First-principles data

## Ti4NbIn3 [I4/mmm]
r²SCAN, from the optical spectrum results
Drude plasma energy ħω_p: 1.98 eV

## B27 titanium monosilicide
r²SCAN, from the optical spectrum results
Drude plasma energy ħω_p: 2.52 eV